- Sr2MgAsP [Cmc2_1, orthorhombic]: r2SCAN+rVV10 hole effective mass along [100] 0.36 mₑ, m*h,b 1.6 mₑ, hole effective mass along the c axis 1.8 mₑ
- Sr2CaAlO4F [Fmmm]: r2SCAN effective mass of electrons 0.44 mₑ
- 24R-SiC: r2SCAN effective mass of electrons 0.49 mₑ [measured: SiC (phase not stated): electron mass = 0.6 m_e (mean value)]
- MgBeGeO4 [I-4]: r2SCAN shifted to the HSE06 gap photon energy at which the direct absorption coefficient reaches 1 μm⁻¹ 5.99 eV, calculated absorption threshold measured from the band-gap energy 0.16 eV, photon energy at which the direct absorption coefficient reaches 10 μm⁻¹ 6.58 eV, direct absorption coefficient at 589 nm 0.00 per μm, limiting efficiency of a 0.5-micrometre-thick solar cell based on the direct absorption spectrum 0.0 %
- CrNbO4 [P2/c, monoclinic]: r2SCAN+U shifted to the HSE06 gap long-wavelength refractive index 2.31, ε∞ 5.33, refractive index at a wavelength of 589 nm 2.39, optical anisotropy Δn in the long-wavelength limit 0.106, birefringence at a wavelength of 589 nm 0.117, νd 22
- C14H10O4N2 [P-1, triclinic]: r2SCAN+rVV10 me* (5° from [011]) 1.2 mₑ, me* at 6° from the (100) plane normal 3.4 mₑ, electron effective mass m* along a direction tilted 22° from the reciprocal axis b* 13 mₑ
- Ba5Zn5In [P-6m2, hexagonal]: r2SCAN σ_abs/V for a small spherical nanoparticle in water at λ = 400–700 nm 24 μm²/μm³, σ_abs/V for a small spherical nanoparticle in water at λ = 700–1350 nm 5.4 μm²/μm³
- Sr2Ir2Sn [C2/c]: r2SCAN plasma frequency ωp 1.68 eV, rms band velocity at the Fermi level 3.66 ×10⁵ m/s, resistivity–mean free path product (ρλ) 68.9 ×10⁻¹⁶ Ω m², lowest Drude plasma frequency 1.24 eV, ωp,max 2.26 eV, ρ0λ along the best axis 39.9 ×10⁻¹⁶ Ω m²